{"compound": "amorphous HfO2 with 6.7 OH per nm²", "system": "reaction C5H13O2Si* + H2O → C5H14O3Si + H* at a full inhibitor layer of trimethoxy(propyl)silane (bound by Si(nPr)(OMe)3 + H* → SiC5H13O2* + CH4O; 2.5 per nm²), 1.19 nm² cell", "method": "rev-vdW-DF2//r²SCAN+rVV10", "remark": "r2SCAN+rVV10 missed its lab check on layers' densities and losses; a higher saddle may lie on the way; one patch of a glass that a learned potential made", "activation barrier from the adsorbed state [eV]": 1.40, "apparent barrier (transition state vs. separated reactants) [eV]": 0.84}
{"compound": "bare Mo(110)", "system": "reaction EtSH → C2H5S* + H* (by C-H scission; EtSH = ethanethiol), 1.12 nm² cell", "method": "optB88-vdW//r²SCAN+rVV10", "remark": "not checked against measurements", "reaction energy with the products still adsorbed, referenced to the separated reactants [eV]": -1.85}
{"compound": "bare (0001)-oriented ruthenium surface", "system": "C atom (in C9H10O3Ru; bonded to O, and to 3 Ru of the surface) of reacted tricarbonyl(2,3-dimethylbutadiene)ruthenium (split into C8H10O2Ru (on Ru) and CO (on Ru)), coverage = 0.99/nm2", "method": "r²SCAN ΔSCF on r²SCAN+rVV10 geometries", "remark": "not checked against measurements; other products may be lower", "C 1s core-level shift (CLS), vacuum-referenced by adding the adsorbate-free surface's work function, from the C with bonded neighbors O and Ru in gaseous Ru(dmbd)(CO)₃ [eV]": -3.16, "initial-state part of the C 1s shift (relative to C bonded to O and Ru in gaseous Ru(dmbd)(CO)3, after adding the adsorbate-free surface's work function) [eV]": 0.11, "final-state (screening) part of the C 1s shift (relative to C bonded to O and Ru in gaseous Ru(dmbd)(CO)3, after adding the adsorbate-free surface's work function) [eV]": -3.27}
{"compound": "gas-phase dissociative electron attachment e⁻ + Se(NH2)(OiPr) → Se(NH2)⁻ + OiPr", "method": "B2GP-PLYP-D3(BJ)//ωB97X-D3(BJ)", "remark": "not checked against measurements", "0 K thermochemical threshold energy [eV]": 1.00}
{"compound": "the gas-phase reaction W(NEt2)5 → W(NHEt)(NEt2)4 + C2H4", "method": "transition-state theory on ωB97M(2)//PBE0-D3(BJ)", "remark": "not checked against measurements", "log10(k∞/s⁻¹) at 200 °C": -17.0, "log10(k∞/s⁻¹) at 300 °C": -11.7, "log10(k∞/s⁻¹) at 400 °C": -7.9}
{"compound": "HfO2/SiO2 on Si(001) (model 2)", "system": "O atom (bonded to 2 Si at 1.60 to 1.68 Å with an angle of 146°; 3.0 Å from the defect's centre; 1.0 Å into the amorphous SiO2 from the Si/SiO2 interface at the channel's upper face) at a Si dangling bond (backed by three Si) (charge -1; 0.4 Å into the Si from the Si/SiO2 interface at the channel's upper face) in a stack", "method": "HSE06 ΔSCF", "remark": "atoms' shifts narrowly missed their lab check; one small model of the interface", "O 1s binding energy shift with respect to the same atom without the defect [eV]": -0.55}
{"compound": "amorphous carbon hydrogenated to 36 at.% H (model composition C₉₆H₅₄)", "system": "one NH3 molecule, site: one cell's bottleneck, ring: 27 C, center to nearest atom of undisturbed glass: 1.45 Å, shortest contact: H–H 1.68 Å", "method": "transition-state theory on r²SCAN+rVV10", "remark": "not checked against measurements; the glass is a bond-switching model; may hold only below about 10^4 Pa; for the intact gas, which may also react with the glass; uncertain by an order of magnitude or more; a real film may be far more permeable", "base-10 logarithm of the gas permeability of that cell in mol/(m·s·Pa) at 25 °C in the dilute limit": -43.0}
{"compound": "hexagonal tungsten monocarbide", "space_group": "P6̄m2", "system": "Mo diffusion by exchange with a vacancy, on the W sublattice, in a pair with one W vacancy", "method": "r2SCAN meta-GGA", "remark": "not checked against measurements; activation energies built on it missed their lab check", "Em in the (001) plane [eV]": 3.99, "upper-bound activation energy for migration in three dimensions [eV]": 4.01, "E_saddle,max (solute hops) − E_min (solute–vacancy pair) [eV]": 3.71}